Calculated properties

Formula, Space group, Functional, Result
BiSnPd2, "Pmmn, no. 59", r2SCAN, interband ε2 (3 eV) 8.2; interband ε2 (5 eV) 5.2
Zr6C5, C2/c, r2SCAN, interband ε2 (0.5 eV) 33; interband ε2 (0.75 eV) 26; interband ε2 (1 eV) 22; interband ε2 (1.25 eV) 15; interband ε2 (1.5 eV) 13; interband ε2 (2 eV) 14
SrNi2B2, Cmcm, r2SCAN, interband ε2 (0.5 eV) 42; interband ε2 (0.75 eV) 15; interband ε2 (1 eV) 8.4; interband ε2 (1.25 eV) 5.8; interband ε2 (1.5 eV) 5.9; interband ε2 (2 eV) 11
GaCu8Mg3, "R3m, no. 160", r2SCAN, interband ε2 (3 eV) 8.1; interband ε2 (5 eV) 4.9
CoMn, "Pm-3m, no. 221", r2SCAN, interband ε2 (0.5 eV) 32; interband ε2 (0.75 eV) 31; interband ε2 (1 eV) 21; interband ε2 (1.25 eV) 15; interband ε2 (1.5 eV) 12; interband ε2 (2 eV) 14
ZnCu2SbS4, "I-42m, no. 121", r2SCAN, interband ε2 (0.5 eV) 2.8; interband ε2 (0.75 eV) 4.7; interband ε2 (1 eV) 4.9; interband ε2 (1.25 eV) 3.2; interband ε2 (1.5 eV) 4.6; interband ε2 (2 eV) 3.7
Zn2Au3Sr2, "Cmcm, no. 63", r2SCAN, interband ε2 (0.5 eV) 70; interband ε2 (0.75 eV) 47; interband ε2 (1 eV) 35; interband ε2 (1.25 eV) 30; interband ε2 (1.5 eV) 24; interband ε2 (2 eV) 13
Rh3Sr4C5, "C2/m, no. 12", r2SCAN, interband ε2 (3 eV) 7.5; interband ε2 (5 eV) 3.9
Ba2Te3, "I41/amd, no. 141", r2SCAN+rVV10, interband ε2 (3 eV) 0.67; interband ε2 (5 eV) 9.5
Ni3Al7, Im-3m, r2SCAN, interband ε2 (3 eV) 24; interband ε2 (5 eV) 8.1
NiZr5, "Cm, no. 8", r2SCAN, interband ε2 (0.5 eV) 107; interband ε2 (0.75 eV) 64; interband ε2 (1 eV) 53; interband ε2 (1.25 eV) 41; interband ε2 (1.5 eV) 31; interband ε2 (2 eV) 23
Zn2In2Ga15, R-3m, r2SCAN, interband ε2 (0.5 eV) 232; interband ε2 (0.75 eV) 130; interband ε2 (1 eV) 96; interband ε2 (1.25 eV) 77; interband ε2 (1.5 eV) 54; interband ε2 (2 eV) 29